Ga vacancy with added 2 H near the interface of Al2O3 on As-terminated In0.5Ga0.5As(001), distance from interface 1 5.4 Å, within In0.5Ga0.5As, upper (001) face ending in As and adjoining Al2O3 by r2SCAN (remark: one site in one model; shallow levels aren't counted) → defect charge q stable over the whole In0.5Ga0.5As bandgap -1 e
BiSbTe3 (P2/m), Mo on Sb's site, an ordered alloy by DD-RSH-CAM → shortest Mo–Te separation, defect charge 0 2.84 Å, off-center distance of the Mo dopant, charge state 0 0.22 Å
reaction Ni(CH2CHCH2)Cp(g) + 7/2 AlH3(N(CH3)3)(g) → NiAl3(s) + 1/2 AlCp(g) + 1/2 CpH(g) + 7/2 N(CH3)3(g) + C2H4(g) + 7/2 H2(g) + CH4(g) by ωB97M-V with measured sublimation enthalpies and rev-vdW-DF2's formation energy of the solid (remark: this method missed its lab check) → reaction enthalpy ΔH at T = 298 K -2.79 eV
a-In-Zn-O (cation ratio In:Zn = 2:1), In atom (bonded to 6 O; 3.71 Å from the defect) at an O vacancy holding one H (charge +1; as H on metal; the missing O was bonded to 3 In; nearest metals In at 2.0 Å, In at 2.3 Å, In at 2.4 Å, In at 3.1 Å and In at 3.2 Å) by r2SCAN (remark: not checked against measurements; a learned potential made the glass; the structure isn't a minimum in HSE06; without the cell's charged background, about 0.2 eV higher per unit of positive charge; with the core hole its sign may differ) → In 1s binding energy shift without final-state effects, relative to the In average in the defect-free film -0.25 eV, initial-state ΔBE(In 1s) vs. the same atom without the defect -0.03 eV
periclase (MgO), O-site C, total magnetic moment 1 μB for q = +3 and 2 μB for q = +2, metastable configuration at q = +2 by HISS (remark: it has rearranged away from the named sites; one charge is never the lowest (negative U); this method missed its lab check) → (3+/2+) defect level above the top of the valence band 4.73 eV, (3+/2+) defect level below the bottom of the conduction band 3.09 eV
Ga-P bond breaking by HCl(aq) in GaP modeled as a GaCl2(H2O)-PH2 cluster, extra explicit H2O: 3, etchant: 1 mol/L, preassociated, pathway: metal binds incoming ligand first by ωB97M-V/SMD//B3LYP-D4 (remark: this method missed its lab check; the vibrations don't confirm a saddle; includes the metal's uptake of water; the metal may hold too few waters) → electronic energy of transition state 2, where the gallium–chlorine bond forms, relative to infinitely separated reactants -40.2 kJ/mol
mono-H-terminated Si(100)-(2×1) (one H bonded to each dimer atom), etch step (*Si)2(*SiH)Si(OH) + OH(g) → Si-O-Si, with the radical bridging the two atoms whose bond has parted (OH• breaking the Si-Si back bond), A = 1.18 nm² per surface cell by rev-vdW-DF2//r2SCAN+rVV10 (remark: not checked against measurements; the product isn't quite the equation's) → reaction energy relative to the separated reactants, at the most favorable site found -2.61 eV
reaction Co(iPr-amd)2* → Co(iPr-amd)* + iPr-amd* on Si-terminated CoSi2(111) precovered with 6.1 Co per nm², 1.49 nm² cell, iPr-amd: N,N'-diisopropylacetamidinate by RPBE//rev-vdW-DF2 (remark: the clean surface was searched harder than the layer; DFT didn't follow the whole path; may be bound too weakly, as this method favours another spin; it binds differently on the clean surface) → transition-state destabilization relative to the clean surface, both energies referenced to the gas (positive = less stable) -0.68 eV
hydroxylated hexagonal La2O3(0001), with 10.0 OH per nm², C atom (in C8H20N2OTa; bonded to N and 3 C) of the adsorbed product of the step O-Ta(NtBu)(NEt2)2* + H2O → O-Ta(NtBu)(NEt2)(OH)* + HNEt2 (earlier: Ta(NtBu)(NEt2)3 binds at O-H and loses NEt2 as HNEt2), coverage 0.83 per nm² by r2SCAN+rVV10 (remark: one of several forms of this termination; the surface is metastable, as it has a lower form; the product may have lower forms) → bond distance R(C–N) 1.44 Å, d(C–C) 1.54 Å, height above the topmost non-hydrogen atom of the adsorbate-free surface 3.1 Å
a free-standing (0001) film of 6 cation layers cut from hexagonal (P-3m1) La2O3, indexed on a 3.9 × 3.9 × 6.1 Å cell, 2×2 cell, bare, doped with 2 Sr for La and 1 O vacancy per 53 Å² cell, dopants in the second cation layer by r2SCAN+rVV10 (remark: not checked against measurements) → mean Δ bond vector, doped vs undoped, in cation layer 1 from the dopant-side face 0.16 Å, mean Δ bond vector, doped vs undoped, in cation layer 2 from the dopant-side face 0.45 Å, mean Δ bond vector, doped vs undoped, in cation layer 3 from the dopant-side face 0.26 Å, mean Δ bond vector, doped vs undoped, in cation layer 4 from the dopant-side face 0.05 Å, mean Δ bond vector, doped vs undoped, in cation layer 5 from the dopant-side face 0.01 Å, mean Δ bond vector, doped vs undoped, in cation layer 6 from the dopant-side face 0.01 Å
insertion ScBr3(g) + GeH2(g) → Sc(GeH2Br)Br2(g) by PBE0-D3(BJ)//ωB97X-D3(BJ) (remark: the same calculation in ωB97M-V missed its lab check on transition metals' reaction enthalpies; the bond is only partly broken in the product) → reaction enthalpy ΔHr (298 K) -158.0 kJ/mol
Ga2O3 (amorphous), Ga atom (neighbours O at 1.80, 1.85, 1.88 and 1.93 Å; nearest metal Ga at 2.98 Å; 7.28 Å from the defect) at an O vacancy (charge +1; the missing O was bonded to 3 Ga; nearest metals Ga at 1.9 Å, Ga at 2.2 Å, Ga at 3.1 Å, Ga at 3.1 Å and Ga at 3.2 Å) by LAK on r2SCAN geometries (remark: a learned potential made the glass; this form is never the stable one in HSE06) → site-projected s spin magnetisation (PAW sphere) 0.012 electrons, spin-up minus spin-down p occupancy of the atom's PAW sphere 0.013 electrons, local d spin magnetization in the PAW sphere 0.003 electrons